With DFT-PBEsol, we obtain for Mg2GaN [#166] (remark: without LO-TO splitting) a top zone-centre optical mode of 517 cm^-1. With N12, we obtain for Rb2CaMgSb2 [#107] a calculated Eg of 1.01 eV. Calculations on Co6Ag2FeNi [Amm2] with DFT (r2SCAN) yield an electronic density of states near the Fermi level (within about 0.2 eV) of 0.746 states/eV per atom, a spin polarization around the Fermi energy of -63.31 % and a maximum spin magnetic moment on a single atom of 3.121 Bohr magnetons. Calculations on BiSe2 [#12] (under biaxial strain of +1.5% in the (001) plane, other dimensions fixed) with rev-vdW-DF2 yield a reciprocal of the direction-averaged inverse hole effective mass of 0.221 m0, a strain energy of 3.944 meV/atom and a ⟨σ∥⟩ (tension positive) of 1.512 GPa. Calculations on Co2PtNi [#47] with SOGGA yield a net magnetic moment μ of 1.13 μB/atom. With PET-MAD-S 1.6 (machine-learned potential), we obtain for MgLaAgSi2 [#119] a cell volume per atom of 20.5 Å³ per atom. With DFT (r2SCAN), we obtain for CoMn2TaO6 [#1] an electron effective mass m* of 2.52 m0. With DFT-PBEsol, we obtain for MgHg2S3 [Cc] a reciprocal of the direction-averaged inverse hole effective mass of 0.249 m0, a G_Hill of 16.36 GPa, a polycrystalline Young's modulus (Hill) of 44.92 GPa, a ν_VRH of 0.373 and an aggregate compressional wave velocity VP of 3.699 km s⁻¹. With MS-PBEl, we obtain for V3Cr3Sb2 [#155] an electronic density of states near the Fermi level (within about 0.2 eV) of 0.785 states/eV per atom. With DFT (r2SCAN), we obtain for Pd4NiCoSn2 [#47] a cell volume per atom of 15.1 Å³ per atom. Calculations on Sc2C3N6 [#167] (external pressure of 2.5 GPa) with DFT-PBEsol (remark: doubtful) yield a reciprocal of the direction-averaged inverse hole effective mass of 1.563 m0. Calculations on NaCd2InS4 [Cm] with MACE-MPA-0 (machine-learned potential) yield a lowest optical phonon frequency at Γ (imaginary shown as negative) of 33.19 cm^-1. Calculations on Cd4MnPd5 [P4/mmm] (spins ferromagnetic) with DFT (LDA) yield a net magnetic moment μ of 0.43 μB/atom. With optPBE-vdW, we obtain for In5GaAs2Sb4 [#8] ((010) biaxial strain, ε = +0.5%) a cell volume per atom of 33.7 Å³ per atom. Calculations on VTa2SiC4 [#160] with PBEsol+DMFT yield a maximum PM-phase persistent d-shell moment of 0.227 Bohr magnetons, a largest instantaneous d-shell moment m_inst of 1.764 Bohr magnetons and a quasiparticle mass enhancement of 1.131. With TM, we obtain for Co7Pd [#187] ((10-10) biaxial strain, ε = -0.5%) a net magnetic moment μ of 1.49 μB/atom.